DFT results

## ordered ZnSe0.5S0.5 in Cm, No. 8
PBEsol+D3 results
E_mix (ref. ZnS and ZnSe, both P63mc): 3.547 meV per atom